Simulation summary

Crystal & Space group & Method & Volume [Å³ per atom] \\
\hline
Ca2Si2AsP2Br3 & Cm & PBEsol & 25.7 \\
monoclinic Y2CdZrO6 & P2_1/c, no. 14 & PBE & 14.1 \\